Computed values

formula	symmetry	functional	remark	net spin moment [Bohr magnetons per atom]
In5Pd7	P2/m, No. 10	r²SCAN	-	0.00
Fe2Ni7Si3O16	R3m, No. 160	r²SCAN	-	0.00
Ga2Sc3	I4/mmm, No. 139	r²SCAN	the magnetic order is undecided	0.30
Al2Cu2O5	P-1, No. 2	r²SCAN	-	0.00
Y5C3P	P63/mmc, No. 194	r²SCAN	-	0.00
Ni2ScB	P6222, No. 180	r²SCAN	-	0.00
InMo2Ti	Cmc21, No. 36	r²SCAN	-	0.00
Cu2TaSrAs3	P21/c, No. 14	r²SCAN	-	0.00
NdCrAsO	P4/nmm	r²SCAN	4f moments left out	0.00
B4N4Se3	P2, No. 3	r²SCAN	-	0.00
IrFe2Na3As3	Pmmn, No. 59	r²SCAN	-	0.00
Ru2BaO5	R3m, No. 160	r²SCAN	the magnetic order is undecided	0.00
Sn5Zn3Ir2	C2/c, No. 15	r²SCAN	-	0.00
Au2BaSiS4	P422, No. 89	r²SCAN	-	0.00
AgNiCa2	P4/mmm, No. 123	r²SCAN	the magnetic order is undecided	0.00
ZrSc2Y2P3	P1, No. 1	r2SCAN+rVV10	-	0.01
Zn5Ta3Ba	P-3m1, No. 164	r²SCAN	the magnetic order is undecided	0.01
Mn2RhSi	I-4m2	r²SCAN	-	0.00
MnFe2TcO6	R3	r2SCAN+U	-	0.20
YCrO4	I41/amd	r²SCAN	-	0.17
Li8MnCrP4O8	P-4, No. 81	HSE06	the magnetic order is undecided	0.05
NbSnSe4	P3m1, No. 156	r2SCAN+rVV10	the magnetic order is undecided	0.15
Th3SeS2	P-3m1, No. 164	r²SCAN	-	0.00
VSe5	C2, No. 5	r2SCAN+rVV10	-	0.00